Calculations on orthorhombic BaAu2P4 (No. 70) with r2SCAN with spin–orbit coupling (remark: The undoped crystal's own electrons and holes change the coefficient by 10 μV/K or more up to 10¹⁸ per cm³ at 600 K and up to 10¹⁹ at 900 K, and the second set's often at heavier doping and lower temperature too. Those values hang on the gap, and on giving electrons and holes the same relaxation time. r2SCAN usually makes a gap too narrow. HSE06 gives these bands a gap of 0.75 eV) yield an intrinsic Seebeck coefficient along the c axis at room temperature of -1045 uV/K, an intrinsic Seebeck coefficient along the c axis at 600 K of -628 uV/K and an intrinsic Seebeck coefficient along the c axis at 900 K of -472 uV/K.
Calculations on holes in K2Mg(CO3)2 (R-3m) with r2SCAN with spin–orbit coupling yield a S (900 K, doping 1e+18 cm⁻³) of 748 uV/K, a S (900 K, doping 1e+19 cm⁻³) of 550 uV/K, a S (900 K, doping 1e+20 cm⁻³) of 352 uV/K and a S (900 K, doping 1e+21 cm⁻³) of 163 uV/K.
With r2SCAN and r2SCAN+rVV10, we obtain for orthorhombic GeO (No. 31) an electronic part of the relative permittivity (εel) of 6.20, an ε_ionic of 5.36, a n of 2.49, a birefringence Δn of 0.261, a reflectance in the transparent region below the gap of 0.182 and an electronic polarizability of 4.64 Å³ per formula unit. Measurements on GeO (amorphous) find a refractive index of 1.78.
Calculations on pyrite-type ZnSe2 with r²SCAN yield a largest ωLO among the polar modes of 183 cm-1.
With r2SCAN+rVV10, we obtain for Ag2ZnSiTe4 (I-42m) an E_f of -0.16 eV atom⁻¹.
With r²SCAN, we obtain for HfSnF6 (Fm-3m) (remark: has imaginary modes) a low-frequency dielectric constant of 13.2.
With r²SCAN, we obtain for CuInS2 (Pna21) a Cu-projected mean phonon frequency of 110 cm-1, an In-projected mean phonon frequency of 123 cm-1 and a S-projected mean phonon frequency of 262 cm-1.
With r²SCAN, we obtain for monoclinic SrSO3 (No. 11) a vibrational free energy at 50 K of 73 meV/atom, a vibrational free energy at 100 K of 71 meV/atom, a vibrational free energy at 200 K of 60 meV/atom, a vibrational free energy at 298 K of 41 meV/atom, a vibrational free energy at 600 K of -51 meV/atom and a vibrational free energy at 1000 K of -228 meV/atom.
With HSE06 with spin–orbit coupling, we obtain for p-type carriers in monoclinic Ba2SrAl2As4 (No. 12) a S (900 K, doping 1e+18 cm⁻³) of 150 uV/K, a S (900 K, doping 1e+19 cm⁻³) of 453 uV/K, a S (900 K, doping 1e+20 cm⁻³) of 273 uV/K and a S (900 K, doping 1e+21 cm⁻³) of 100 uV/K.
With r2SCAN with spin–orbit coupling, we obtain for monoclinic RuPSe (No. 14) (remark: The undoped crystal's own electrons and holes change the coefficient by 10 μV/K or more up to 10¹⁹ per cm³ at 600 K and up to 10²⁰ at 900 K, and the second set's often at heavier doping and lower temperature too. Those values hang on the gap, and on giving electrons and holes the same relaxation time. r2SCAN usually makes a gap too narrow. HSE06 gives these bands a gap of 0.81 eV) an intrinsic σ/τ along the most conductive axis at room temperature of 0.0064 ×10¹⁸ per Ω m s, an intrinsic σ/τ along the most conductive axis at 600 K of 0.44 ×10¹⁸ per Ω m s, an intrinsic σ/τ along the most conductive axis at 900 K of 2.3 ×10¹⁸ per Ω m s, a second-highest principal conductivity over scattering time at room temperature without doping of 0.0023 ×10¹⁸ per Ω m s, a second-highest principal conductivity over scattering time at 600 K without doping of 0.15 ×10¹⁸ per Ω m s and a second-highest principal conductivity over scattering time at 900 K without doping of 0.75 ×10¹⁸ per Ω m s.
Calculations on elpasolite Rb2NaErF6 with r²SCAN (remark: has imaginary modes) yield a low-frequency dielectric constant of 9.7.
Calculations on CdP2 (Pna21) with r²SCAN yield a cV(298 K) of 0.376 kJ/(kg K).